r2SCAN meta-GGA predicts that the (101̄2) surface of dinickel silicide (Ni₂Si) [P3̄m1] (spin polarization neglected) (remark: perhaps lowered by a distortion) has a surface energy γ of 1.63 J/m².
r2SCAN meta-GGA gives a Li₄CaSi₂S₂(011̄4) slab [P3̄m1] a surface energy γ of 0.72 J/m².
r2SCAN+rVV10 predicts that an orthorhombic lanthanum yttrium oxide(110) slab [Pnma] has a surface energy γ of 1.52 J/m².
r2SCAN meta-GGA gives a Hg₂Nb₂O₇(110) slab [Ima2] (remark: may be polar) a surface energy γ of 1.43 J/m².
r2SCAN meta-GGA gives a Sc₂Fe₃Co(112̄3) slab [R3̄m] a surface energy γ of 2.15 J/m².
r2SCAN meta-GGA gives a Hf₂TaC₃(103) slab [Immm] a surface energy γ of 1.76 J/m².
r2SCAN meta-GGA gives a Zr₄W₃Mo₃Re₂(100) slab [C2/m] a surface energy γ of 3.10 J/m².
r2SCAN meta-GGA predicts that a W₄Ni₆Pd₅(001) slab [Immm] (spin polarization neglected) has a surface energy γ of 1.70 J/m².